Simulation summary

Task: estimate the B3LYP-D4/C-PCM result for aqueous-phase Hf(OSiH3)2(OH)-OSiH3 (unreacted, with the bond to be attacked shown as a dash).
Answer: Hf–O_LG distance (LG: leaving group) 1.974 Å

Task: estimate the B3LYP-D4/C-PCM result for the second transition state in the aqueous cleavage of the Hf-O bond of Hf(OSiH3)2(OH)-OSiH3 (a cluster model of a silicate of Hf) by HF2⁻ (3 further explicit waters, etchant at 1 mol/L, a path on which the metal first binds the new group; at this point: Hf-F forms).
Answer: Hf–O_LG distance (LG: leaving group) 2.027 Å, imaginary frequency magnitude 120 1/cm, bond-forming Hf–F distance 2.760 Å and angle θ between the incipient bond and the bond to the leaving group (LG) 137 °